transition-state theory on ωB97M-V//r2SCAN+rVV10 predicts that HfCl4 adsorbed on a full inhibitor layer of aniline (bound by aniline + OH* → C6H6N* + H2O; 4.6 per nm²) on hydroxylated monoclinic HfO2(-111) surface with 2.3 terminal and 2.3 bridging OH groups per nm² (simulation cell cross-section 1.31 nm²) (remark: not checked against measurements; with estimated vibrations) has a common logarithm of k_des in s⁻¹ for the molecularly adsorbed species leaving intact at 150 °C of 12.5.
transition-state theory on optB88-vdW//r2SCAN+rVV10 predicts that trimethylgallium adsorbed on a full inhibitor layer of butanethiol (bound by BuSH → C4H9S* + ½ H2; 5.6 per nm²) on clean (100)-oriented TiN surface (simulation cell cross-section 1.78 nm²) (remark: not checked against measurements; its electronic state is in doubt; the reference layer relaxed to a lower form; with estimated vibrations) has a common logarithm of k_des in s⁻¹ for the molecularly adsorbed species leaving intact at 150 °C of 11.8 and a common logarithm of k_des in s⁻¹ for the molecularly adsorbed species leaving intact at 250 °C of 12.7.